Within r²SCAN, nickel hopping between interstitial positions in Zr in P63/mmc is found to have a transition-state nickel magnetic moment of 0.0 μ_B, a transition-state relaxation volume of 12.0 Å³ and a closest Ni-Zr contact in the saddle-point configuration of 2.32 Å.
Nickel hopping between interstitial positions in tungsten silicide (WSi2) in I4/mmm was studied in r²SCAN, where its transition-state nickel magnetic moment equals 0.0 μ_B, its transition-state relaxation volume equals 19.3 Å³, its closest Ni-Si contact in the saddle-point configuration equals 2.01 Å and its closest Ni-W contact in the saddle-point configuration equals 2.33 Å.